gallium aluminum phosphide Ga2AlP3 in P3m1, no. 156, uniaxial strain ∥ [0001]: -1% by DFT-LDA → calculated band gap 1.37 eV
ordered Ge0.875Si0.125 in Pmm2, no. 25, ε_biax = -3% in the (100) plane by GFN1-xTB (tight binding) → volume per atom 23.3 A^3/atom